First-principles data

rhombohedral Al4C3 (#166), +3.6% [0001]/[11-20] shear strain; DFT (PBEsol); static dielectric constant κ 17.5
SnAuAs (#160); r2SCAN meta-GGA; volume per atom 29.4 Å3/atom
NaBiSe2 (R-3m); MACE-MPA-0 (machine-learned potential); volume per atom 27.7 Å3/atom
Zr2MoRh (Fm-3m); HSE06 hybrid DFT; computed electronic band gap 0.00 eV